formula  space group  system  functional  result  experiment
trigonal AlN (aluminum nitride)  P3m1  -  r²SCAN  density 3.50 g/cm³; energy above competing phases 259 meV/atom; cohesive energy 5.56 eV/atom  AlN (P63mc): cohesive energy = 5.76 eV per atom (heats of formation); AlN (wurtzite, P63mc): density = 3.25 g/cm³ (300 K)
rhombohedral LaSn₃Si₃  R3̄  -  r²SCAN  formation energy -0.25 eV/atom  -
hexagonal CaGa₂P₂  P6₃/mmc  -  DD-RSH-CAM with spin-orbit coupling  computed band gap 0.76 eV  -
triclinic Al₄Si₁₃O₃₂  P1  -  HSE06  computed band gap 6.68 eV  -
Cu2FeAlTe4  P-4m2  -  r2SCAN+rVV10  volume 26.5 Å³/atom  -
monoclinic YAuF₆  C2  -  r²SCAN  magnetic moment 0.00 μB/atom  -
NiPdF4  P21  -  r2SCAN+U  largest atomic moment 1.75 μB; magnetisation 0.00 T; lead of parallel spins over the best other order -15 meV per magnetic atom  -
monoclinic Hg₃IrO₆  C2/c  -  r²SCAN  volume 14.4 Å³/atom  -
monoclinic Ti₂TcO₆  P2₁/c  -  r2SCAN+U  bulk modulus 233 GPa  -
hexagonal Mn₂AlC  P6₃/mmc  double counting: fixed, bands: r2scan, kelvin: 600  r2SCAN+DMFT at 600 K with a fixed double counting, paramagnetic  paramagnet's gap by DMFT 0.0 eV; lasting local moment by DMFT 1.23 μB; instantaneous local moment by DMFT 2.24 μB  -
triclinic Ni₂Pt₃  P1̄  -  r²SCAN  magnetic moment 0.58 μB/atom  -
monoclinic K₃LuF₆  P2₁/c  -  r2SCAN0  formation energy -3.63 eV/atom  -
hexagonal ReN₂ (rhenium dinitride)  P6̄m2  -  r²SCAN  formation energy 0.33 eV/atom  -
Ca3TiO5  C2/m  -  r²SCAN  volume 13.7 Å³/atom  -
tetragonal BaTi₂Bi₂  I4/mmm  -  PBEsol  density 7.83 g/cm³; energy above competing phases 123 meV/atom; states at Fermi level 1.21 per eV per atom  -
monoclinic Bi₂PoTeSe  P2/m  start: HSE06  G₀W₀@HSE06 with spin-orbit coupling  margin of the class by G0W0 0.25 eV; inversion energy by G0W0 (negative if inverted) -0.74 eV; lasting inversion energy by G0W0 -0.25 eV  -
LiSn  R-3m  -  r²SCAN  magnetic moment 0.00 μB/atom  -
monoclinic ZnHfN  Pc  -  r²SCAN  formation energy -1.22 eV/atom  -
MgB2O4  I-4  -  G₀W₀@r2SCAN, before the exciton  computed band gap by G0W0, before the exciton 10.20 eV  -
rhombohedral LiSiBO₄  R3  -  evGW0 from r2SCAN  least direct gap by evGW0 10.29 eV  -
Ni9Ge  P4/m  double counting: fixed, bands: pbesol, kelvin: 600  PBEsol+DMFT at 600 K with a fixed double counting, paramagnetic  paramagnet's gap by DMFT 0.0 eV; mass enhancement by DMFT 1.85; electronic heat capacity coefficient γ by DMFT, per formula unit 85.8 mJ/(mol K²); paramagnet's largest lasting local moment along one axis by DMFT 0.28 μB; largest instantaneous local moment along one axis by DMFT 1.04 μB  -
orthorhombic Sr₅V₆O₁₈  Pmmm  -  r²SCAN  volume 11.4 Å³/atom  -
Y2MgTe4  Fd-3m  (310) surface  r²SCAN  surface energy 0.50 J/m2  -
monoclinic Mo₉Si  C2/m  -  r²SCAN  density 9.69 g/cm³; energy above competing phases 94 meV/atom; cohesive energy 5.57 eV/atom; states at Fermi level 0.61 per eV per atom  -